compound  symmetry  functional  E_form [eV/atom]
Al1 C1 Cr1 V1  P6₃mc  r²SCAN  -0.35
Ga3 Ge2 La3 Zn1  P6̄2m  r²SCAN  -0.68
Pd3 Sn2 Y1  P6₃/mmc  r²SCAN  -0.77
palladium tetrafluoride  P2₁2₁2₁  r²SCAN  -1.31
F12 Rb6 Si1  R3̄  r²SCAN  -2.78
Cr2Ni3Rh3  Pmmm  r²SCAN  -0.06
Fe1 O6 Pu1 Sr2  P2₁/c  r2SCAN+U  -2.90
CrNi2Ru  Pmmn  r²SCAN  0.05
Fe10 La1 Zr1  Pmmm  r²SCAN  0.07
Co2 Ge4 Y1  Pnma  r²SCAN  -0.33
Ir1 P1 Pt1  P2₁/c  r²SCAN  -0.43
Ca1 Ga2 La1  Fm3̄m  r²SCAN  -0.56